{"formula": "Ta2MoPd", "sg": "P4/mmm", "case": "(110) surface, 6.9 Å film", "xc": "HSEsol", "remark": "doubtful", "average DOS within approximately ±0.2 eV of the Fermi level [states/eV per atom]": 0.502}
{"formula": "Mg8Si3GeO16", "sg": "Pm", "xc": "SevenNet-0 (machine-learned potential)", "formation energy per atom [eV atom⁻¹]": -2.7}
{"formula": "PtZn3", "case": "(100)-oriented film, roughly 8 Å in thickness, outermost Pt sites occupied by Pd", "xc": "DFT-HSE06", "remark": "doubtful", "average DOS within approximately ±0.2 eV of the Fermi level [states/eV per atom]": 0.221}
{"formula": "rhombohedral ZnInAsTe", "sg": "R3m, #160", "case": "(11-20) surface plane, film thickness 8.6 Å", "xc": "HSEsol+SOC", "calculated direct band gap [eV]": 1.650}
{"formula": "trigonal SrCu2Se2", "sg": "P-3m1, #164", "case": "(11-20) surface plane, film thickness 10.3 Å", "xc": "DFT-HSE06", "⟨d_NN⟩ [Å]": 2.557, "film thickness measured between the outermost atomic centers [Å]": 8.550, "separation of the closest pair of atoms [Å]": 2.376}
{"formula": "monoclinic H2MnAsO5", "sg": "C2/c, #15", "case": "neutral arsenic-on-manganese antisite defect (AsMn), 36-atom cell, μ_i = μ_i(pure element)", "xc": "DFT-PBEsol", "remark": "not the ground state", "energy of formation [eV]": 2.4}
{"formula": "orthorhombic Cu2ZnSiSe4", "sg": "Pmn2_1, #31", "case": "bismuth substituting for silicon (BiSi), sublattice concentration 1/4", "xc": "DFT (LDA)", "remark": "doubtful: it includes the strain energy of another functional's geometry", "energy of substitution [eV]": 1.7}
{"formula": "orthorhombic Sc2Al3N5", "sg": "Imm2, #44", "case": "neutral vacant scandium site (VSc), 50-atom cell, μ_i = μ_i(pure element)", "xc": "DFT-HSE06", "remark": "doubtful: it includes the strain energy of another functional's geometry", "energy of formation [eV]": 9.3}